Computed values

LDA run on Pb2ZrSnO6 (space group P4mm) finished: harmonic mean of the directional hole effective masses = 0.643 m_e, relative energy E_rel (reference: P4/mmm structure) = -33.20 meV/atom
PBEsol run on MgO5Zn4 (space group P3m1), under uniaxial strain of +1% in the [1-100] direction finished: harmonic mean of the directional hole effective masses = 0.702 m_e, strain energy = 0.411 meV/atom, uniaxial stress σ (positive in tension) = 1.211 GPa
LDA run on Ge4N4OS (space group Cm), +2% strain along [010], no Poisson relaxation (remark: doubtful) finished: harmonic mean of the directional hole effective masses = 2.140 m_e
PBEsol run on BGa2P3 (space group Imm2), +3% (001) biaxial strain finished: harmonic mean of the directional hole effective masses = 0.233 m_e, strain energy = 16.78 meV/atom, average in-plane normal stress (+ tensile, − compressive) = 5.104 GPa
PBEsol run on NbO8Sc2Ta (space group P1) finished: harmonic mean of the directional hole effective masses = 2.377 m_e, configurational energy relative to the ordered P2 structure containing 75% unlike pairs = 34.43 meV/atom
PBEsol run on willemite-II silicon nitride, +3% biaxial strain in (001), no Poisson relaxation (remark: doubtful) finished: harmonic mean of the directional hole effective masses = 1.350 m_e
PBE run on Al2LaO6Sc (space group P-3m1), +0.5% (10-10) biaxial strain finished: harmonic mean of the directional hole effective masses = 1.725 m_e, strain energy = 0.400 meV/atom, average in-plane normal stress (+ tensile, − compressive) = 1.078 GPa
TPSS run on GeSb2Se2Te2, 2D form, biaxially strained in plane by -0.75% finished: harmonic mean of the directional hole effective masses = 0.368 m_e